Computed values

monoclinic C3N2Ti8 (C2/m, No. 12); r2SCAN; shear modulus 117 GPa; Young's modulus 288 GPa; lateral contraction ratio ν 0.23; density 4.74 g cm⁻³; inverse volume compressibility 181 GPa; elastic anisotropy index Aᵁ 0.42
rhombohedral Ag3Cs3Sb2 (R-3m, No. 166); r2SCAN+rVV10; bulk modulus B 20 GPa
CdInSnS4 (Imma); r2SCAN; E_form -0.62 eV atom⁻¹
rhombohedral Mg4NiPd3 (R-3m, No. 166); r2SCAN; average Bader charge of Mg 1.58 e; average Bader charge of Ni -1.25 e; average Bader charge of Pd -1.69 e
CsCeIn2Br6 (R3); r2SCAN+U; conduction-band density-of-states effective mass 34 m₀; Nc at room temperature 4.9e+21 cm^-3; energy separation to the next conduction band of the same spin 0.00 eV; spin splitting between the conduction band edges 0.85 eV; hole mass 34 m₀; density of states effective mass of holes 9.2 m₀
Zr5Sb3S (P63/mcm); r2SCAN; N(EF) 0.51 per eV per atom
rhombohedral BaLa2Mg9 (R-3m, No. 166); r2SCAN; absorptive part of the interband relative permittivity at 0.5 eV 98; absorptive part of the interband relative permittivity at 0.75 eV 57; absorptive part of the interband relative permittivity at 1 eV 30; absorptive part of the interband relative permittivity at 1.25 eV 22; absorptive part of the interband relative permittivity at 1.5 eV 24; absorptive part of the interband relative permittivity at 2 eV 16
tetragonal Bi2FeHf2Pd (I-42d, No. 122); r2SCAN; Hf 5d electron count per atom (filled states) 3.0; occupied Hf 5d band centre relative to the VBM -2.18 eV; Fe 3d electron count per atom (filled states) 7.2; occupied Fe 3d band centre relative to the VBM -0.99 eV; Pd 4d electron count per atom (filled states) 9.2; occupied Pd 4d band centre relative to the VBM -4.21 eV